| Crystal | Space group | Case | Method | Result |
|---|---|---|---|---|
| Co3GaNb2(11-21) surface | P6_3/mmc | - | r2SCAN | surface energy 2.6 J/m2 |
| Ca2CuP3Zn2 | P6_3/mmc | - | r²SCAN+rVV10 | net moment 0.0 μB/atom |
| monoclinic zirconia | - | calcium-on-zirconium substitution (CaZr) | the study of a defect (r²SCAN, against HSE06's band edges) | defect's formation energy in mid-gap, under the growth that favours it 0.45 eV |
| Al6HfTa(111) surface | P4/mmm | - | PBEsol | work function 4.2 eV |